## Ni5Be4Si2 [P-3m1]
r2SCAN results
phonon-limited resistivity at 300 K along the best direction in r2SCAN: 10.09 μΩ cm
ratio of the highest to the lowest resistivity by direction in r2SCAN: 1.22
phonon-limited resistivity at 77 K by Ziman's formula in r2SCAN: 0.91 μΩ cm
rise of the phonon-limited resistivity with temperature at 300 K: 0.434 % per K
Drude lifetime of the electrons at 300 K in r2SCAN: 16.4 fs
plasma energy in r2SCAN: 5.26 eV

## Ni3GaB(1 1 0) surface [Pm-3m], no spin
r2SCAN results
work function: 4.61 eV

## Nb3TeIBr3Cl3 [Cm]
DD-r2SCANH with spin-orbit coupling results
computed band gap: 1.71 eV

## CaBiSbO6 [P312]
r2SCAN results
volume: 14.1 Å³ per atom

## MgNb3O8 [P1]
r2SCAN results
formation energy: -2.92 eV per atom

## SrMg2As2 [P-3m1]
TASK results
computed excess of the least direct gap over the band gap in TASK: 0.85 eV

## Ba2Si3O6(TeO3)2 [P213]
r2SCAN results
computed band gap: 4.17 eV

## Ti4Pd [I4/mmm]
r2SCAN results
density: 5.98 g/cm³
energy above competing phases: 40 meV/atom
cohesive energy: 4.80 eV/atom
states at Fermi level: 0.87 per eV per atom

## K3LiGeO4 [P21/c]
HSE06 results
computed least direct gap: 5.22 eV

## copper scandium oxide (CuScO2) [P3m1]
r2SCAN+U results
formation energy: -2.55 eV per atom

## Li3PtGe2 [P-3m1], spin-orbit: if heavy
Eliashberg theory (on r2SCAN's linear response, with PBEsol's spin-orbit correction) results
coherence length without defects in r2SCAN, with any correction for spin-orbit coupling: 2315 nm
product of λ and the phonons' mean square energy in r2SCAN, with any correction for spin-orbit coupling: 187 meV²

## MgTa2S4 [Pnnm]
HSE06 results
net magnetic moment: 0.00 μB per atom